First-principles data

r2SCAN run on ordered Ga0.25Al0.75 (C2/m) finished: formation energy = 0.0 eV/atom
PET-MAD-S 1.6 (machine-learned potential) run on TaRuPtPd (Pmmm) finished: formation energy = -0.5 eV/atom
r2SCAN run on Ag2CuAl4 (P4/mmm) finished: calculated band gap = 0.0 eV
PBEsol run on ScInBiO2 (I4mm) finished: formation energy = -1.7 eV/atom
PBEsol run on Cs2HfSe3 (Cmcm) (remark: without LO-TO splitting) finished: highest zone-center phonon = 256 cm-1
AM05 run on V4FeW3 (Im-3m), +5.4% shear strain between [110] and [001] finished: calculated band gap = 0.0 eV
CAM-B3LYP+SOC run on K2CdPbO4 (I-42m) finished: calculated band gap = 5.2 eV
r2SCAN run on BeCd4SSe4 (Imm2) (remark: doubtful) finished: mean electronic relative permittivity = 6.231, long-wavelength refractive index (mean over directions) = 2.496